Calculated properties

| Compound | System | Method | Remark | kt^2 [%] |
|---|---|---|---|---|
| Li and Ti co-doped wurtzite GaN (2.08% and 4.17% of cation sites, respectively) | unstressed, disorder represented by a single Ga₄₅Ti₂LiN₄₈ quasirandom cell | HSE06 | not checked against measurements | 1.7 |
| wurtzite Al0.67Sc0.33N with Si on 6.25% of the cation sites and compensating vacancies on 2.08% of the cation sites | stress-free, one quasi-random Al28Sc16Si3N48 cell | PBEsol | the same calculation in r2SCAN+rVV10 missed its lab check | 22.2 |
| wurtzite Al0.75Sc0.25N with La on 8.33% of the cation sites | (0001) film at -3% biaxial strain, one quasi-random Al32Sc12La4N48 cell | PBEsol | the same calculation in r2SCAN+rVV10 missed its lab check | 9.3 |
| wurtzite Ga0.75Sc0.25N with In on 12.5% of the cation sites | stress-free, one quasi-random Ga30Sc12In6N48 cell | HSE06 | not checked against measurements | 6.9 |
| Zn and Si co-doped wurtzite GaN (16.7% and 16.7% of cation sites, respectively) | film orientation (0001), -2% biaxial strain, Ga₃₂Zn₈Si₈N₄₈ simulation cell, one quasi-random structure | LDA | not checked against measurements | 0.8 |
| wurtzite-type GaN with dysprosium substituted on 25% of the cation sites | unstressed, disorder represented by a single Ga₃₆Dy₁₂N₄₈ quasirandom cell | r2SCAN+rVV10 | not checked against measurements | 7.1 |
| wurtzite-type AlN with lanthanum substituted on 33.3% of the cation sites | unstressed, disorder represented by a single Al₃₂La₁₆N₄₈ quasirandom cell | LDA | the same calculation in r2SCAN+rVV10 missed its lab check | 4.6 |
| wurtzite-type ZnO with magnesium substituted on 50% of the cation sites | film orientation (0001), +3% biaxial strain, Zn₂₄Mg₂₄O₄₈ simulation cell, one quasi-random structure | r2SCAN+rVV10 | not checked against measurements | 50.3 |